Simulation summary

Calculations on half-Heusler YPdSb (No. 216) with r²SCAN yield a density of 7.41 g/cm³, an energy above competing phases of -141 meV/atom and a cohesive energy of 4.83 eV/atom.

With HSE, we obtain for AgV2O6 (No. 2) a formation energy of -1.84 eV/atom.

Calculations on a dilute F solute in HfTi4N6 (No. 63) with r²SCAN yield a heat of solution of F on N's site of -2.92 eV, a heat of solution of F on N's site at saturation of 1.25 eV and a change of volume by one atom of F on N's site of 1.1 Å³.

Calculations on Ba2LuO4 (No. 139) with r²SCAN yield a theoretical band gap of 0.00 eV.

Calculations on interstitial N (N_i) in higher manganese silicide Mn4Si7 with r²SCAN yield a volume that one added N atom takes up of 9.4 Å³ and a change of the cell's net moment with one N atom added of 1 μB.

Calculations on a Sb dopant on a Pt site (Sb_Pt) in α-PtO2 (No. 164) with r2SCAN+rVV10, against HSE06's band edges yield a defect's donor level, below the conduction-band bottom of 0.54 eV, a defect's deepest level, from the nearer band edge of 0.54 eV, a peak of the defect's emission of 1.81 eV and a defect's classical barrier to capture of 1.31 eV.

With HSE, we obtain for Tm10S19 (No. 86) (remark: 4f levels left out) a theoretical band gap of 1.19 eV.

With r²SCAN, we obtain for zinc-blende InSb(110) an adsorption energy of whole CH4 in r2SCAN of -0.09 eV.